Simulation summary

An In atom (bonded to 7 O; 3.67 Å from the defect) at an O vacancy with one H 3.0 Å away (charge -1; as H on metal; the missing O was bonded to 1 In, 1 Ga and 1 Zn; the metals nearest to the vacant site are Zn at 1.6 Å, In at 2.0 Å, Ga at 2.5 Å, Zn at 3.1 Å and Zn at 3.5 Å) in amorphous InGaZnO$_4$ cooled from the melt at 270 K/ps was studied in LAK on r2SCAN geometries (remark: such values missed their lab check, which had only other elements; a learned potential made the glass; it may ionize in a larger cell; metals trap two of the electrons, and in HSE06 such forms are almost never as stable as charge +1; includes a lasting rearrangement of the glass; the sign means little, as η is near 1), where its ¹¹⁵In NQCC (C_Q) equals 105 MHz.

Within HSE06 on r2SCAN geometries, an In atom (bonded to 5 O at 2.02 to 2.54 Å) in In-Ga-O in the amorphous phase (In:Ga at. ratio 1:1) (quenched, defect-free, sample ID 5) (remark: such values missed their lab check, which had only other elements; a learned potential made the glass) is found to have a ¹¹⁵In NQCC (C_Q) of -309 MHz.

Within HSE06 on r2SCAN geometries, an In atom (bonded to 4 O; to 5 O without the defect; 2.71 Å from the defect) at an O vacancy (charge +2; the missing O was bonded to 4 In; nearest metals In at 2.6 Å, In at 2.7 Å, In at 2.7 Å, In at 2.8 Å and Zn at 3.4 Å) in amorphous In-Zn oxide (In:Zn = 1:1) (remark: such values missed their lab check, which had only other elements; a learned potential made the glass; includes a lasting rearrangement of the glass) is found to have a ¹¹⁵In NQCC (C_Q) of -197 MHz.

Within r²SCAN, an In atom (bonded to 6 O at 2.08 to 2.40 Å) in amorphous In-Ga-Zn oxide (In:Ga:Zn = 3:2:1) (defect-free, quenched sample 7) (remark: such values missed their lab check, which had only other elements; a learned potential made the glass) is found to have a ¹¹⁵In NQCC (C_Q) of -232 MHz and an electric field gradient asymmetry parameter of 0.43.

An In atom (bonded to 5 O; 3.33 Å from the defect) at an O vacancy (charge +2; the missing O was bonded to 1 In and 2 Ga; nearest metals Ga at 1.7 Å, Ga at 2.2 Å, In at 2.3 Å, Zn at 3.1 Å and In at 3.3 Å) in amorphous InGaZnO_x (In/Ga/Zn molar ratio 2/1/1) was studied in HSE06 on r2SCAN geometries (remark: such values missed their lab check, which had only other elements; a learned potential made the glass; includes a lasting rearrangement of the glass), where its ¹¹⁵In NQCC (C_Q) equals 114 MHz.

Within r²SCAN, an In atom (bonded to 6 O; 2.67 Å from the defect) at interstitial H (charge +1; as a hydroxyl; nearest metals Zn at 2.4 Å, Ga at 2.5 Å, In at 2.7 Å, In at 2.7 Å and In at 3.0 Å) in amorphous InGaZnO_x (In/Ga/Zn molar ratio 5/1/6) (remark: such values missed their lab check, which had only other elements; a learned potential made the glass; includes a lasting rearrangement of the glass) is found to have a ¹¹⁵In NQCC (C_Q) of 95 MHz and an electric field gradient asymmetry parameter of 0.89.

Within HSE06 on r2SCAN geometries, an In atom (bonded to 5 O; 2.82 Å from the defect) at interstitial H (charge +1; as a hydroxyl; nearest metals In at 2.6 Å, In at 2.7 Å, In at 2.8 Å, In at 2.9 Å and In at 3.1 Å) in In-Zn-O in the amorphous phase (In:Zn at. ratio 5:1) (remark: such values missed their lab check, which had only other elements; a learned potential made the glass) is found to have a ¹¹⁵In NQCC (C_Q) of 248 MHz.

Within r²SCAN, an In atom (bonded to 6 O at 2.13 to 2.35 Å) (the higher in coupling of 2 such) in amorphous InGaZnO_x (In/Ga/Zn molar ratio 4/1/1) (quenched, defect-free, sample ID 5) (remark: such values missed their lab check, which had only other elements; a learned potential made the glass) is found to have a ¹¹⁵In NQCC (C_Q) of 243 MHz and an electric field gradient asymmetry parameter of 0.39.

An In atom (bonded to 6 O; 3.90 Å from the defect) at interstitial H (charge -1; as H on metal; nearest metals In at 1.9 Å, In at 2.0 Å, In at 2.8 Å, In at 3.3 Å and In at 3.6 Å) in amorphous In$_2$O$_3$ was studied in HSE06 on r2SCAN geometries (remark: such values missed their lab check, which had only other elements; a learned potential made the glass; usually not the lowest form at this charge), where its ¹¹⁵In NQCC (C_Q) equals -200 MHz.

An In atom (bonded to 5 O; 3.31 Å from the defect) at an O vacancy (charge 0; the missing O was bonded to 3 Ga; nearest metals Ga at 1.6 Å, Ga at 2.0 Å, Ga at 2.1 Å, In at 3.3 Å and Ga at 3.4 Å) in In-Ga-O in the amorphous phase (In:Ga at. ratio 1:2) was studied in LAK on r2SCAN geometries (remark: such values missed their lab check, which had only other elements; a learned potential made the glass; includes a lasting rearrangement of the glass), where its ¹¹⁵In NQCC (C_Q) equals 328 MHz.

An In atom (bonded to 5 O at 2.07 to 2.34 Å) in In-Zn-O in the amorphous phase (In:Zn at. ratio 2:1) (quenched, defect-free, sample ID 8) was studied in r²SCAN (remark: such values missed their lab check, which had only other elements; a learned potential made the glass), where its ¹¹⁵In NQCC (C_Q) equals -239 MHz and its electric field gradient asymmetry parameter equals 0.19.

Within r²SCAN, an In atom (neighbours O at 2.14, 2.16, 2.19, 2.26, 2.32 and 2.37 Å; nearest metal Zn at 3.03 Å; 2.49 Å from the defect) at interstitial H (charge +1; as a hydroxyl; nearest metals Zn at 2.3 Å, In at 2.5 Å, In at 2.5 Å, In at 2.7 Å and In at 2.8 Å) in amorphous In-Zn oxide (In:Zn = 1:3) (remark: such values missed their lab check, which had only other elements; a learned potential made the glass) is found to have a ¹¹⁵In NQCC (C_Q) of 33 MHz and an electric field gradient asymmetry parameter of 0.33.